- KFeSe2 [C2/c]: r²SCAN+rVV10 density 3.84 g/cc, formation energy with respect to competing phases 45 meV atom⁻¹, cohesive energy per atom 3.68 eV/atom